First-principles data

* barium yttrium oxide (BaY$_{2}$O$_{4}$) in Fd-3m, (110) in-plane biaxial strain of +2.25%: revM11 calculated smallest direct gap 10.21 eV